Calculated properties

Crystal & System & Method & Total net spin on lanthanum atoms [electrons] & Total net spin on oxygen atoms [electrons] & Total net spin on silicon atoms [electrons] \\
\hline
hexagonal lanthana & pair made of a Si atom occupying a La lattice site and a native O interstitial, q = +2, S = 1/2, approximate Cs symmetry & DD-PBE0 on HSE06 geometries & 0.01 & 0.99 & 0.00 \\